First-principles data

Within DFT-HSE06, the Fe_Ga-Beᵢ complex in GaN (charge +2, spin 5/2, about Cs symmetry, nucleus: Ga with 4 N at 1.94 to 1.96 Å, 3.19 Å from the atom with the most spin, mean of 2 alike) is found to have a ⁶⁹Ga nuclear quadrupole coupling eQV_zz/h of 5.61 MHz, an asymmetry parameter η of 0.71, a ∫(ρ↑ − ρ↓) dV over the atom's Voronoi cell of 0.009 electrons, an atomic s spin population ρ_s (PAW sphere) of 0.002 electrons, a p contribution to the site's PAW-sphere spin magnetisation of 0.005 electrons and an integrated d spin density inside the atomic PAW sphere of 0.004 electrons.